DFT results

| Formula | Symmetry | Case | measured | Theory | Remark | Result |
|---|---|---|---|---|---|---|
| ordered ZnSe0.4Te0.6 | I-4m2, tetragonal | - | - | PBE | - | ΔE_f -0.54 eV atom⁻¹ |
| orthorhombic nickel monogermanide | Pnma, orthorhombic | (001)-plane biaxial strain: +1.6%, cell clamped out of plane | - | PBE | - | density of states within about 0.2 eV of the Fermi energy 0.296 states/eV per atom; E(ε) − E(0) 6.443 meV atom⁻¹; mean in-plane normal stress in the tension-positive convention 4.810 GPa |
| Sc2SnTe4 | - | 2D form | - | r2SCAN | - | E_vac − E_VBM 5.09 eV |
| rhombohedral germanium monotelluride | - | - | formation enthalpy = -33.4 kJ/mol (298 K) | MACE-MPA-0 (machine-learned potential) | doubtful: it includes the strain energy of another functional's geometry | ΔE_f -0.11 eV atom⁻¹ |
| BIn4P5 | Cm, monoclinic | (001) biaxial strain, ε = -2% | - | GFN1-xTB (tight binding) | - | volume per atom 22.7 Å³ per atom |
| wolframite-type scandium orthotantalate | - | uniaxial [100] strain of -0.5% | - | PBE | - | E(ε) − E(0) 0.177 meV atom⁻¹; applied uniaxial stress (σ > 0 for tension) -0.776 GPa |
| CdMg2O4Zn | P4/mmm, tetragonal | (001) biaxial strain, ε = -3% | - | SevenNet-l3i5 (machine-learned potential) | - | E(ε) − E(0) 17.34 meV atom⁻¹; mean in-plane normal stress in the tension-positive convention -9.011 GPa |
| O4PaY | I41/amd, tetragonal | (001)-plane biaxial strain: +4.5%, cell clamped out of plane | - | r²SCAN+D3(BJ) | - | theoretical band gap 2.83 eV |